Simulation summary

Crystal & Symmetry & Case & Theory & Result \\
\hline
B₂NP & No. 187 & - & r²SCAN+D3(BJ) & lowest zone-center optical phonon frequency (negative if imaginary) -204.9 cm^-1 \\
SnGeSe4 & - & sheet & HSE06@PBE & calculated bandgap energy 0.78 eV \\
AuAg₃In₂ & No. 187 & at 8 GPa & GGA-PBEsol & electronic density of states near the Fermi level (within about 0.2 eV) 0.210 states/eV per atom \\
NdCo₂PbSn & No. 129 & - & GGA-PBE & atomic volume 20.8 Å³ per atom \\